Task: estimate the r²SCAN result for BiCd2VO6 [Cmc21, #36].
Answer: density 6.87 g/cm³, energy above competing phases -5 meV/atom and cohesive energy 4.42 eV/atom

Q: What does r²SCAN give for the point defect V_Se⁰ in orthorhombic Cu2ZnSiSe4 (under selenium-rich conditions)?
A: The defect formation energy is 2.68 eV.

Q: What does r²SCAN give for the CaCu5-type SrPt5 (21-30) surface?
A: The work function is 4.05 eV.

Task: estimate the r²SCAN+rVV10 result for LaPt3As [P4/nmm, #129].
Answer: shear modulus 65 GPa and Young's modulus 172 GPa

Task: estimate the the study of adsorption in HSE06 (starting from r²SCAN's structures) result for the BeSnP2 (110) surface [I-42d, #122].
Answer: adsorption energy of CO by HSE06 -0.58 eV

Task: estimate the a search for surface states (r²SCAN) result for Sn2Ge2O7 [C2] (face: (0 0 1), atoms: as cut).
Answer: calculated part of the gap that surface states fill 2.11 eV

Task: estimate the r²SCANh result for Zn8In8Al7BO32 [Fmm2].
Answer: calculated band gap 3.15 eV

Task: estimate the r²SCANh result for InGa2N3 [Cmc21].
Answer: calculated band gap 2.10 eV